DFT results

At the DFT (r2SCAN) level, calcite-type NiCO3 (under uniaxial strain of +2% in the [1-100] direction) (remark: not the ground state) shows a net moment of 0.4 μB/atom.